Computed values

r2SCANh predicts that ordered In₀.₂₅Ga₀.₇₅N in No. 8 has a static dielectric constant κ of 10.4. DFT-r2SCAN predicts that Ga₂Ca₂O₅ in No. 46 has a static dielectric constant κ of 13.5. r2SCAN0 gives R-niobia a static dielectric constant κ of 19.0. In the lab, Nb2O5 (amorphous) shows a static permittivity of 40. r2SCANh predicts that Ga₂Sr₂O₅ in No. 61 has a static dielectric constant κ of 10.8. r2SCANh predicts that AlLa₃O₆ in No. 36 has a static dielectric constant κ of 16.6. r2SCANh gives Zn₂AgBO₄ in No. 121 a static dielectric constant κ of 9.7. HSE06+D3 predicts that CuPt-ordered Ga₀.₅Al₀.₅As in No. 160 has a static dielectric constant κ of 11.0. r2SCAN+U, with HSE06's ε∞ predicts that Cr₃Al₃Li₄Sb₂O₁₆ in No. 8 has a static dielectric constant κ of 8.9.